DFT results

Calculations on orthorhombic PtCoFe2 (Cmcm, #63) with PBEsol yield a maximum distance from Pt to its first-shell neighbors of 2.932 angstrom.
Calculations on orthorhombic AlIn4Y3N8 (C222, #21) (uniaxially strained by +4.5% along [100], zero transverse strain) with MACE-MPA-0+D3(BJ) (machine-learned potential) yield a strain energy Es of 19.73 meV atom⁻¹ and a uniaxial stress (+ tensile, − compressive) of 10.19 GPa.